First-principles data

When O on P's site next to interstitial H in zinc-blende GaP [F-43m] (charge 0, C3v symmetry, atom: the defect's H, with 1 Ga as neighbours) is calculated with r2SCAN (remark: the cell may be too small), the largest eigenvalue of the on-site force-constant matrix (all other atoms held fixed) is 16.7 eV/Å², the middle eigenvalue of the on-site force-constant matrix with all other atoms held fixed is 0.70 eV/Å², the minimum principal value of the onsite force-constant tensor Φii (all other atoms clamped) is 0.69 eV/Å² and the harmonic ZPE(H) − ZPE(D) is 53 meV. We ran r2SCAN on a silicon substitutional on aluminum neighboring an oxygen self-interstitial in alpha-Al₂O₃ [R3̄c, no. 167] (charge -3, C1 symmetry, atom: the defect's O, with 4 Al and 1 O as neighbours) (remark: may depend on the cell's size and k-points) and found that its largest eigenvalue of the on-site force-constant matrix (all other atoms held fixed) is 30.5 eV/Å², its middle eigenvalue of the on-site force-constant matrix with all other atoms held fixed is 21.5 eV/Å² and its minimum principal value of the onsite force-constant tensor Φii (all other atoms clamped) is 17.3 eV/Å². We ran r2SCAN on C on As's site next to interstitial H in cubic BAs [F-43m] (charge 0, C3v symmetry, atom: the defect's H, with 1 C and 1 B as neighbours) and found that its largest eigenvalue of the on-site force-constant matrix (all other atoms held fixed) is 12.4 eV/Å², its middle eigenvalue of the on-site force-constant matrix with all other atoms held fixed is 2.20 eV/Å², its minimum principal value of the onsite force-constant tensor Φii (all other atoms clamped) is 2.18 eV/Å² and its harmonic ZPE(H) − ZPE(D) is 60 meV. When a boron substitutional on gallium neighboring a zinc substitutional on gallium in zincblende GaAs (charge -1, Cs symmetry, atom: the defect's B, with 4 As as neighbours) is calculated with r2SCAN, the largest eigenvalue of the on-site force-constant matrix (all other atoms held fixed) is 9.92 eV/Å², the middle eigenvalue of the on-site force-constant matrix with all other atoms held fixed is 8.97 eV/Å² and the minimum principal value of the onsite force-constant tensor Φii (all other atoms clamped) is 8.68 eV/Å².